Within BEEF-vdW, a slab model of the (001) surface of germanium ditelluride (slab thickness of about 12 Å) is found to have a calculated E<sub>g</sub> (direct) of 0.435 eV.

SrY<sub>3</sub>In<sub>4</sub> (space group P4/mmm) was studied in optB88-vdW, where its electronic DOS in a window of about ±0.4 eV centered on the Fermi energy equals 0.627 states/eV per atom.

Within DFT-PBEsol, Hf<sub>3</sub>Sc<sub>3</sub>Ru<sub>4</sub>Ga<sub>2</sub> (space group I4/mmm) is found to have a calculated bandgap of 0.00 eV.

Within hybrid DFT (HSE06), CoCu<sub>7</sub>(010) (space group P2<sub>1</sub>/m) (3.7 Å thin film) (remark: doubtful: it includes the strain energy of another functional's geometry) is found to have a surface energy σ of 1.50 J/m^2.

CdHg4SeSTe3 (space group Pm) was studied in PET-MAD-S 1.6 (machine-learned potential), where its Hill-averaged shear modulus G<sub>H</sub> equals 12.84 GPa, its E<sub>VRH</sub> equals 34.90 GPa, its highest Gamma-point phonon wavenumber of the calculated cell equals 245.1 cm-1, its E<sub>mix</sub> (ref. CdHg<sub>4</sub>Se<sub>2</sub>Te<sub>3</sub> and CdHg<sub>4</sub>S<sub>2</sub>Te<sub>3</sub>, both R3m) equals -0.264 meV/atom, its Poisson's ratio (Voigt–Reuss–Hill average) equals 0.359 and its longitudinal wave speed c<sub>L</sub> in a polycrystal equals 2.841 km s⁻¹.

Within mBJ, Al<sub>8</sub>P<sub>3</sub>As<sub>4</sub>Sb (space group Pm) is found to have a calculated largest energy gap near the Fermi level of 1.519 eV and a calculated energy of the lowest unoccupied state relative to the highest occupied state of 1.519 eV.

Within r2SCAN+rVV10, a freestanding sheet of germanium(II) selenide (space group R-3m) (1L) is found to have a ΔH<sub>f</sub> of -0.07 eV/atom.

W2CoNi4Cu (space group P4/mmm) was studied in PBEsol+DMFT, where its largest paramagnetic-state d-shell local moment at long times equals 0.297 μB, its largest instantaneous d-shell magnetic moment equals 1.485 μB and its quasiparticle mass enhancement equals 1.204.

Cu substituting for Ta in M-type GdTaO4 (space group C2/c) (1 in 4) was studied in PBEsol+DMFT, where its largest paramagnetic-state d-shell local moment at long times equals 0.013 μB and its largest instantaneous d-shell magnetic moment equals 0.864 μB.

Within MS-PBEl, Ca<sub>Sn</sub> (q = 0) in Ca<sub>3</sub>Al<sub>4</sub>Sn<sub>2</sub> (space group P31m) (vs. pure elements, 54 atoms/cell) (remark: doubtful: it includes the strain energy of another functional's geometry) is found to have an E<sub>f</sub> of 2.63 eV.

Within hybrid DFT (HSE06), InAl<sub>4</sub>As<sub>3</sub>Sb<sub>2</sub>(010) (space group Imm2) (6.3 Å thin film) is found to have an electron affinity χ of 4.75 eV.

Within HISS, ScBi<sub>2</sub>S<sub>4</sub>Cl(010) (space group C2/m) (7.8 Å thin film) is found to have a calculated E<sub>g</sub> (direct) of 2.988 eV.

Within DFT-PBEsol, L21 ZrNi<sub>2</sub>Ga(110) (4.3 Å thin film) is found to have a work function of 3.85 eV.

V<sub>Rh</sub> (q = 0) in AgRhGeS<sub>4</sub> (space group Imma) (28-atom simulation cell) was studied in AM05 (remark: doubtful), where its total spin magnetic moment of the cell equals 0.090 μB and its largest local magnetic moment (spin contribution) equals 0.009 μB.

Within optB86b-vdW, Ga<sub>Ge</sub> (next to 3 Si and 1 Sn) in SnGe<sub>2</sub>Si<sub>5</sub> (space group Pm) (site fraction 1/8) (remark: doubtful: it includes the strain energy of another functional's geometry) is found to have a substitutional energy of 0.32 eV.

Within EAM (force field), FeNi<sub>5</sub>Pt (space group Imm2) is found to have a S-wave velocity of the polycrystalline material of 2.420 km s⁻¹ and a Debye temperature (elastic) of 360.0 K.

V3Cr2 (space group I4/mmm) was studied in BEEF-vdW, where its mean atomic volume equals 12.6 Å³ per atom.

NbRuCu (space group I4mm) was studied in r2SCAN+D3(BJ)-ATM, where its ΔH<sub>f</sub> equals -0.11 eV/atom.

FePd<sub>2</sub>Au (space group P4/mmm) was studied in DFT (r2SCAN) (remark: doubtful: it relaxed to a cell whose proportions differ from the given one's by over 8%), where its C12 equals 127.8 GPa, its C13 equals 158.2 GPa, its C33 equals 195.2 GPa, its C44 equals 75.56 GPa, its largest local magnetic moment (spin contribution) equals 3.463 μB and its Poisson's ratio (Voigt–Reuss–Hill average) equals 0.375.

The (010) surface of Lu2Pt (space group Pnma) (9.2 Å film) was studied in DFT (r2SCAN), where its nearest-neighbor distance averaged over all atoms equals 2.723 Å, its slab thickness between the outermost nuclei equals 7.395 Å and its minimum distance between any two atoms equals 2.700 Å.

Y<sub>2</sub>Au<sub>2</sub>Zn<sub>2</sub>Hg (space group C2/m) was studied in DFT (r2SCAN), where its ΔH<sub>f</sub> equals -0.64 eV/atom.

Cd substituting for Pt in L10 NiPt (space group P4/mmm) (25% Cd) was studied in DFT (LDA) (remark: doubtful), where its electronic DOS in a window of about ±0.4 eV centered on the Fermi energy equals 1.365 states/eV per atom, its spin polarization P close to the Fermi level equals -16.65 %, its total spin magnetic moment of the cell equals 1.548 μB and its largest local magnetic moment (spin contribution) equals 0.305 μB.

A neutral Br-on-Cl antisite in Cs4HClBr2 (space group P2/m) (32-atom cell) was studied in DFT-PBEsol, where its calculated largest energy gap near the Fermi level equals 3.214 eV and its calculated energy of the lowest unoccupied state relative to the highest occupied state equals 3.214 eV.

V<sub>Cu</sub> (q = 0) (next to 5 Cu, 4 Ga and 2 Sc) in Sc<sub>3</sub>Cu<sub>6</sub>Ga<sub>5</sub> (space group C2/m) (28-atom simulation cell) was studied in SOGGA, where its electronic DOS in a window of about ±0.4 eV centered on the Fermi energy equals 0.518 states/eV per atom.

Within DFT (r2SCAN), V<sub>4</sub>C<sub>3</sub> (space group Cmmm) is found to have an electronic DOS in a window of about ±0.4 eV centered on the Fermi energy of 0.574 states/eV per atom.

I<sub>Te</sub> in Nb<sub>2</sub>Te (space group P4/nmm) (site fraction 1/8) was studied in vdW-DF3-opt1 (remark: doubtful: it includes the strain energy of another functional's geometry), where its substitutional energy equals 0.37 eV.

Within DFT-PBEsol, Pb<sub>4</sub>SnTe<sub>5</sub>(100) (space group Immm) (4.5 Å thin film) is found to have a surface energy σ of 0.25 J/m^2.

Within DFT (r2SCAN), TiNb<sub>5</sub>Co<sub>8</sub>Ag<sub>2</sub> (space group P2/m) is found to have an electronic DOS in a window of about ±0.4 eV centered on the Fermi energy of 0.567 states/eV per atom, a spin polarization P close to the Fermi level of 43.08 % and a largest local magnetic moment (spin contribution) of 1.460 μB.

A neutral Cr vacancy (next to 2 Cr and 6 V) in V3Cr5 (space group Im-3m) (32-atom cell, Cr-rich) was studied in DFT (r2SCAN), where its E<sub>f</sub> equals 3.00 eV.

Mo substituting for Cu in L11 PtCu (space group R-3m) (1 in 16) was studied in DFT-PBEsol, where its electronic DOS in a window of about ±0.4 eV centered on the Fermi energy equals 0.583 states/eV per atom.

Within DFT-PBEsol, Mn<sub>Mo</sub> in MAX-phase Mo<sub>2</sub>GaC (site fraction 1/16) is found to have a substitutional energy of 0.18 eV.

Ni<sub>2</sub>PdAu<sub>3</sub>Zn<sub>6</sub> (space group I4mm) was studied in DFT (LDA) (remark: doubtful: it includes the strain energy of another functional's geometry), where its ΔH<sub>f</sub> equals -0.28 eV/atom.